ωB97M-V//ωB97X-D3(BJ) run on gas-phase dissociative electron attachment e⁻ + Pt(MeCp)Me → Pt(MeCp)⁻ (rearranged) + CH3 (remark: not checked against measurements; a ground state's spin is unsure) finished: thermodynamic threshold (T = 0 K) = 1.46 eV
scalar-relativistic r2SCAN run on an isolated pair of neutral He and Cd atoms, lowest electronic state found, the interaction energy over the bare nuclei's repulsion (remark: not checked against measurements) finished: screening function at an interatomic distance of 0.7 Å = 0.0399, screening function at an interatomic distance of 0.8 Å = 0.0294, screening function at an interatomic distance of 0.9 Å = 0.0216, screening function at an interatomic distance of 1 Å = 0.0159, screening function at an interatomic distance of 1.1 Å = 0.0116, screening function at an interatomic distance of 1.2 Å = 0.00862
HSE06 on r2SCAN geometries run on amorphous indium gallium zinc oxide with an atomic ratio of In:Ga:Zn = 4:2:3, O atom (bonded to 3 In and 1 Ga; 2.94 Å from the defect) at an O vacancy holding two H (charge +2; as one H on metal and a hydroxyl; the missing O was bonded to 3 In; nearest metals In at 2.0 Å, In at 2.2 Å, In at 2.2 Å, Ga at 3.0 Å and Zn at 3.1 Å) (remark: such values missed their lab check; a learned potential made the glass) finished: C_Q(¹⁷O) = 2.55 MHz
rev-vdW-DF2//r2SCAN+rVV10 run on amorphous Al2O3 surface bearing 7.2 OH groups per nm², trimethylaluminium adsorbed on a full inhibitor layer of bis(dimethylamino)dimethylsilane (bound by SiMe2(NMe2)2 + H* → SiC4H12N* + C2H7N; 1.8 per nm²), less one molecule per cell,, slab cell with a surface area of 1.11 nm² (remark: not checked against measurements; includes a rearrangement of the surface; one patch of a glass that a learned potential made; the slab has a lower form) finished: energy of molecular adsorption, with negative values meaning bound = -1.57 eV
ωB97M-V//ωB97X-D3(BJ) run on gas-phase dissociation Zr(MeCp)Me⁻ → ZrMe + MeCp⁻ (remark: not checked against measurements; a ground state's spin is unsure) finished: energy change on dissociation at 0 K = 3.17 eV
RPBE + dilute-defect thermodynamics run on Al3Hf [I4/mmm], Hf on Al's site, the 4d Al site, D022 structure (remark: not checked against measurements) finished: E_f,eff (low T, stoichiometric composition) = 1.36 eV
r²SCAN run on Ru [P63/mmc], free-standing 0.7 nm thick (10-10) film, 6 atomic layers, both faces Ru-terminated and cut 0.78 Å above the next layer (remark: not checked against measurements; magnetic here, unlike the bulk, perhaps spuriously) finished: formation energy per atom relative to the parent bulk crystal at 0 K = 0.755 eV/atom, effective surface energy γ_eff at 0 K (excess energy per nominal area) = 3.14 J/m2
B2GP-PLYP-D3(BJ)//ωB97X-D3(BJ) run on gas-phase DEA pathway from CH3OO to the fragment anion CH3⁻ and its neutral counterpart O2, parent molecule: methylperoxyl radical (remark: not checked against measurements) finished: thermodynamic threshold (T = 0 K) = 1.19 eV
GGA-PBEsol run on As grain-boundary diffusion in fcc Cu along the Σ5 (310)[001] symmetric tilt boundary (remark: the same calculation in r2SCAN missed its lab check) finished: excess energy of As on a substitutional site over the most favorable As configuration there = 0.00 eV, energy of the As–vacancy complex on Cu sites above the most stable As configuration there = 0.56 eV, energy difference between the As interstitial or interstitialcy and the most stable state of As there = 0.34 eV
RPBE run on vacant O site near the boundary between Al2O3 and Al0.25Ga0.75N(0001), 0.8 Å into the amorphous Al2O3 from interface 1, the Ga face, (0001), of Al0.25Ga0.75N against Al2O3, total charge 0, reaction: the O vacancy + H2 → 2 H on its cations (remark: one path at one site in one model; an end point may not be fully relaxed; more than one step, with one saddle converged; the path dips below its end; the products have a lower arrangement; not checked against measurements) finished: reverse activation energy = 0.75 eV
r²SCAN run on diamond cubic Si [Fd-3m], Zn on Si's site next to interstitial H, charge 0, C1 but nearly Cs symmetry, local vibrational mode: the 2nd highest of 2, a bend or wag of H across its bonds to Si and Zn (remark: a nearby empty level may soften the modes too much; less sure, as it changed much in a smaller cell) finished: ²⁸Si→³⁰Si isotope shift of the harmonic frequency for one Si atom 1.49 Å from the defect's H = -3.8 cm^-1
r²SCAN run on 4H-silicon carbide [#186], (Si_C + H_i) complex, 4H polytype, charge +1, Cs symmetry, local vibrational mode: the highest of 3, mainly a stretch of Si-H finished: H→D isotope shift of the defect's harmonic vibrational frequency = -612.2 cm^-1, harmonic frequency ratio r = ω(H)/ω(D) for deuterium substitution of the defect's hydrogen = 1.389, ²⁸Si→³⁰Si isotope shift of the harmonic frequency for one Si atom 1.48 Å from the defect's H = -2.3 cm^-1
rev-vdW-DF2 run on CH3 adsorbed on Ir(111) precovered with 1.9 (EtCp) per nm², 1.61 nm² cell (remark: this method missed its lab check on clean surfaces) finished: chemisorption or physisorption energy (negative if bound) = -2.12 eV
PBE0-D3(BJ)//ωB97X-D3(BJ) run on gaseous RhCp(CO)(py), name: carbonyl(cyclopentadienyl)(pyridine)rhodium (remark: not checked against measurements) finished: vertical IP = 6.15 eV, adiabatic ionization potential = 5.95 eV, vertical electron affinity (VEA) = 0.15 eV, AEA = 0.48 eV, vertical electron detachment energy of the anion = 0.57 eV
r2SCAN+rVV10 run on bare Co(0001) slab, inhibitor layer of butanethiol (bound by BuSH → C4H9S* + ½ H2), slab cell with a surface area of 1.47 nm² (remark: this method missed its lab check on layers' densities and losses) finished: incremental reaction energy per molecule from 4.1 to 4.8 molecules per nm² = -1.99 eV, incremental reaction energy per molecule from 4.8 to 5.4 molecules per nm² = -1.49 eV, incremental reaction energy per molecule from 5.4 to 6.1 molecules per nm² = -1.87 eV, incremental reaction energy per molecule from 6.1 to 6.8 molecules per nm² = 0.94 eV
r2SCAN+rVV10 run on P42/nmc-phase ZrO2 with 3.12% O-site vacancies left uncompensated, pseudomorphic to the polar phase's (001) plane biaxially strained by 0%, adopting its own minimum-energy orientation, Zr32O62 cell (remark: not checked against measurements) finished: calculated energy band gap (counting any defect levels) = 1.4 eV
transition-state theory on ωB97M-V//r2SCAN+rVV10 run on amorphous SiO2 with 4.1 OH per nm², reaction Ru(tmm)(CO)3 → Ru(tmm)(CO)2* + CO (Ru(tmm)(CO)3 = tricarbonyl(trimethylenemethane)ruthenium) at a full inhibitor layer of butylphosphonic acid (bound by BuPO3H2 + OH* → PC4H10O3* + H2O; 3.4 per nm²), 1.45 nm² cell, gas at 10 Pa (remark: not checked against measurements; from a constrained structure, not a true saddle; one patch of a glass that a learned potential made; the slab has a lower form; with estimated vibrations) finished: log10(k/s⁻¹) from the adsorbed state at 250 °C = -19.7
transition-state theory on rev-vdW-DF2//r2SCAN+rVV10 run on amorphous Si3N4 with 4.3 NH2 and 4.3 NH per nm², bis(ethylcyclopentadienyl)ruthenium adsorbed on a full inhibitor layer of trichloro(propyl)silane (bound by Si(nPr)Cl3 + H* → SiC3H7Cl2* + HCl; 2.6 per nm²), 1.16 nm² cell, gas at 10 Pa (remark: not checked against measurements; one patch of a glass that a learned potential made; the slab has a lower form; with estimated vibrations) finished: log10 of the equilibrium fractional coverage by the intact molecule at 250 °C, ignoring reactions = -7.4
r2SCAN+rVV10 run on P42/nmc tetragonal Hf0.5Zr0.5O2:(Ga,F), Ga on 6.25% of cation sites, F on 3.12% of anion sites, no applied stress, one SQS realization with cell contents Hf15Zr15Ga2O62F2 (remark: the tetragonal cell is distorted, and is tetragonal only on average; the cell is held, and may deform if free) finished: effective infrared-active mode frequency = 184 cm^-1
HSE06 on r2SCAN geometries run on amorphous indium gallium zinc oxide with an atomic ratio of In:Ga:Zn = 4:1:1, Zn atom (bonded to 4 O; 3.31 Å from the defect) at interstitial H (charge -1; as a hydroxyl; nearest metals Zn at 2.3 Å, In at 2.5 Å, In at 2.6 Å, In at 2.6 Å and In at 2.8 Å) (remark: such values missed their lab check; a learned potential made the glass; it may ionize in a larger cell; metals trap two of the electrons, and in HSE06 such forms are almost never as stable as charge +1) finished: ⁶⁷Zn quadrupolar coupling constant C_Q = 18.2 MHz
r2SCAN-D4//ωB97X-D3(BJ) run on gas-phase formation of Hf(SiH3)I3 and SiH3I from HfI4 and Si2H6 by silylation (remark: not checked against measurements) finished: enthalpy of reaction at 298 K = 114.9 kJ mol⁻¹
r²SCAN run on ruthenium aluminide (RuAl) [#221], compressive loading in the [100] direction, uniaxial stress state finished: true compressive stress at 0.8% compression = 1.97 GPa, true compressive stress at 2% compression = 5.13 GPa, true compressive stress at 4% compression = 11.0 GPa, true compressive stress at 6% compression = 18.2 GPa, true compressive stress at 8% compression = 26.8 GPa, true compressive stress at 10% compression = 36.9 GPa
LAK + Landauer transport run on interstitial N at the (011) twin boundary of C54-TiSi2, 0.88 solute atoms per nm², with a the shortest axis and c the longest (remark: the same calculation in r2SCAN missed its lab check on pure metals' clean boundaries; may not be converged) finished: Δγ_GB (specific resistance change from the clean GB) = 0.181 fΩ m², RA product = 0.991 fΩ m², mean reflection coefficient for electrons = 37.9 %, Landauer conductance divided by cross-sectional area = 0.3825 ×10¹⁵ S/m²
B2GP-PLYP-D3(BJ)//ωB97X-D3(BJ) run on gas-phase dissociative ionization e⁻ + WCp → W + Cp⁺ + 2 e⁻ (remark: not checked against measurements; a ground state's spin is unsure; a structure keeps a stray imaginary mode) finished: thermodynamic threshold (T = 0 K) = 11.97 eV